First-principles data

Calculations on CrVNd2O6 (P4/mmm, No. 123) with GGA-PBE yield a density of states within about 0.2 eV of the Fermi energy of 1.531 states/eV per atom, a spin polarization near EF of 80.86 % and a maximum local spin moment of 3.161 μB.
With TPSS, we obtain for LaVO3 (Pm-3m) (remark: not the ground state) a density of states within about 0.2 eV of the Fermi energy of 0.629 states/eV per atom and a spin polarization near EF of 88.49 %.
Calculations on FeCa2O2Cl2 (I4/mmm, No. 139) with GGA-PBEsol yield a density of states within about 0.2 eV of the Fermi energy of 0.251 states/eV per atom, a spin polarization near EF of -63.07 % and a maximum local spin moment of 2.800 μB.
Calculations on ordered ReS0.5Se1.5 (P3m1, No. 156) with GGA-PBE yield a density of states within about 0.2 eV of the Fermi energy of 0.702 states/eV per atom.
Calculations on Al3Cu4Ru3 (Pm, No. 6) (at 10 GPa) with r²SCAN yield a density of states within about 0.2 eV of the Fermi energy of 0.490 states/eV per atom.
With GGA-PBEsol, we obtain for SnSi2CGe2 (Imm2) a density of states within about 0.2 eV of the Fermi energy of 0.244 states/eV per atom.
Calculations on W3Ta2Ti (P2/m, No. 10) with GGA-PBEsol yield a density of states within about 0.2 eV of the Fermi energy of 0.972 states/eV per atom.
Calculations on Ni2PAs (C2/m) (+0.8% biaxial strain in the (100) plane) with r²SCAN yield a density of states within about 0.2 eV of the Fermi energy of 0.411 states/eV per atom.